Computed values

Ba3Cu2O5 in Immm, No. 71, (010)-oriented surface, 6.1 Å film by WC → electron affinity 2.7 eV
Cs2LaAgI6, (10-10) film, about 7 Å thick, with Br for the outermost I by HSEsol → electron affinity 2.0 eV
BaPb2C2O6F2 in R-3m, No. 166, 2D sheet, 1 layer by BEEF-vdW → electron affinity 1.9 eV
Sc3Ga2N5 in Immm, No. 71, (010)-oriented surface, 4.4 Å film by LDA → electron affinity 3.4 eV
α-quartz GeO2, (10-11)-oriented surface, 13.8 Å film by PBEsol+D3 → electron affinity 6.9 eV
SnHgS2 in R-3m, (11-20) surface, 5.4 Å film by r2SCAN → electron affinity 4.4 eV
Li3BrI2 in Imm2, No. 44, (100)-oriented surface, 10.9 Å film by HSE12s → electron affinity 1.8 eV
Cu2HgGeSSe3 in Cm, (010) surface, 16.1 Å film by r2SCAN → electron affinity 4.9 eV
SiP, 2D sheet by LDA → electron affinity 4.5 eV
YTaO4 in I41md, No. 109, (110)-oriented surface, 4.9 Å film by MS2 → electron affinity 3.1 eV
InAl3As3Sb in Cm, (010) surface, 8.3 Å film by r2SCAN+D3(BJ) → electron affinity 4.0 eV
CsBeF3 in P212121, No. 19, (100)-oriented surface, 9.6 Å film by sX-LDA → electron affinity 0.9 eV
HfZrN2O in I4mm, No. 107, (100)-oriented surface, 6.0 Å film by r2SCAN+SOC → electron affinity 2.0 eV
HfMo2O8 in P-3m1, No. 164, 2D sheet, 1 layer by MS0 → electron affinity 5.3 eV
Ta2SnO6 in C2/m, (010) surface, 3.8 Å film by HISS → electron affinity 3.3 eV
MnAg3S4 in I-42m, No. 121, (100)-oriented surface, 5.6 Å film by r2SCAN → electron affinity 5.4 eV
Cs2MnBr6, (111)-oriented film, about 12 Å thick (on the ordered crystal's own axes) by LDA → electron affinity 5.1 eV
TaMo3ReS10 in Cm, No. 8, 2D sheet, 1 layer by vdW-DF-cx → electron affinity 4.7 eV
Cs2SnHgBr6 in R-3, No. 148, (10-10)-oriented surface, 9.2 Å film by r2SCAN (remark: doubtful: the cells may differ in a second way, such as a distortion that only some of them made, so their differences needn't come from the stated change) → electron affinity 3.8 eV
CdZn3S3Se in Cm, (010) surface, 9.8 Å film by r2SCAN → electron affinity 3.6 eV
YHBrI in P63mc, sheet, 1 layer by optB88-vdW (remark: doubtful) → electron affinity 2.8 eV
BaScIrO6 in P312, No. 149, (11-20)-oriented surface, 10.6 Å film by r2SCAN+rVV10 → electron affinity 5.0 eV
InAl2As2Sb in I-4m2, (100) surface, 10.6 Å film by HSE06 → electron affinity 4.1 eV
In2TeS in R3m, No. 160, 2D sheet, 3 layers by LDA (remark: doubtful) → electron affinity 5.8 eV
CdZn3Se2Te2 in Cm, No. 8, (010)-oriented surface, 10.5 Å film by HSE06 → electron affinity 3.6 eV
Rb2ZrCl4Br2 in I4/m, (101) surface, 6.0 Å film by GAM → electron affinity 3.4 eV
InSbS in C2/m, No. 12, 2D sheet, 4 layers by r2SCAN+D3(BJ) → electron affinity 3.8 eV
K2Se5 in C2/m, No. 12, (010)-oriented surface, 12.4 Å film by HSE06 → electron affinity 3.2 eV
Sn2NiF6 in P-3, No. 147, 2D sheet, 1 layer by TASK → electron affinity 3.9 eV
LaFI2 in P63/mmc, No. 194, 2D sheet, 4 layers by r2SCAN+D3(BJ) → electron affinity 3.7 eV
MnSn2O2Cl2 in C2/m, No. 12, 2D sheet, 1 layer by HSEsol (remark: not the ground state) → electron affinity 3.3 eV
Ca3CrN3 in Cmcm, No. 63, (001)-oriented surface, 12.5 Å film by r2SCAN+rVV10 (remark: doubtful) → electron affinity 2.9 eV